Simulation summary

CaYMg₁₇ (R3m) by r2SCAN → elastic constant (C11) 77.5 GPa, elastic constant (C12) 20.8 GPa, elastic constant (C13) 16.8 GPa, elastic constant (C33) 81.2 GPa, elastic constant (C44) 24.7 GPa, elastic constant (C14) -1.4 GPa
NaFeCmWO₆ (P2₁) by r2SCAN+U → electron mass (along b) 1.9 m_e, electron mass (at 18° from the normal to the bc plane) 11 m_e
half-Heusler TiPdSb by r2SCAN → states at Fermi level with spin-orbit coupling 0.70 per eV per atom
Pd₃Au₂Ga₂ (C2/m) by r2SCAN (remark: metallic, and in good metals electrons carry most of the heat) → bulk over shear modulus 4.28, longitudinal sound speed 3.67 km/s, transverse sound speed 1.55 km/s, mean sound speed 1.75 km/s, Debye temperature 206 K, minimum lattice thermal conductivity 0.59 W/(m K)